1. alpha-Hg: HSE03 (remark: doubtful) mean carrier speed at the Fermi energy 14.31 10⁵ m/s
2. Ag2AuNi in P4/mmm, #123, at 1.5 gigapascals: DFT (LDA) mean carrier speed at the Fermi energy 4.932 10⁵ m/s
3. MgNNi in P4/mmm, #123: DFT (r2SCAN) mean carrier speed at the Fermi energy 3.382 10⁵ m/s, Hill shear modulus 77.61 GPa, VRH-averaged elastic modulus E 197.2 GPa, c11 202.8 GPa, c12 61.30 GPa, c13 77.82 GPa
4. CeGa in Cmcm, #63, +2% isotropic strain within the (001) plane: DFT-PBEsol mean carrier speed at the Fermi energy 0.650 10⁵ m/s, electron spin polarization in an energy window around EF 73.94 %, largest atomic spin magnetic moment 0.603 μB, strain energy 6.900 meV per atom, mean in-plane stress (negative in compression) 2.137 GPa
5. AuBa2Ir in R3m, #160, +1.2% isotropic strain within the (0001) plane: DFT (LDA) mean carrier speed at the Fermi energy 2.213 10⁵ m/s, strain energy 3.609 meV per atom, mean in-plane stress (negative in compression) 1.392 GPa
6. Eu2STe in P4/mmm: DFT-PBEsol mean carrier speed at the Fermi energy 0.582 10⁵ m/s, electron spin polarization in an energy window around EF 94.64 %, largest atomic spin magnetic moment 6.581 μB
7. HfSe in P6_3/mmc, #194: DFT (r2SCAN) (remark: doubtful) mean carrier speed at the Fermi energy 4.632 10⁵ m/s
8. SnTi3 in Pm-3m, #221: WC (remark: doubtful) mean carrier speed at the Fermi energy 1.844 10⁵ m/s
9. Ag2Se in P-3m1: WC (remark: doubtful) mean carrier speed at the Fermi energy 3.592 10⁵ m/s